HSE06 on r2SCAN geometries run on am-InGaZnO4, Ga atom (bonded to 4 O at 1.81 to 1.90 Å), sample 3, generated by quenching, no defect introduced (remark: such values missed their lab check; a learned potential made the glass) finished: ⁷¹Ga quadrupole coupling constant (C_Q) = 10.8 MHz
DFT-r2SCAN run on baddeleyite-type HfO2, Te substituting for O, most stable configuration of each charge state (remark: not checked against measurements) finished: transition level ε(-1/0) measured from the VBM = 4.54 eV, linear pressure coefficient of ε(0/-1) − E_VBM = 18 meV/GPa, d(EC − ET)/dp, 0/-1 level = -13 meV/GPa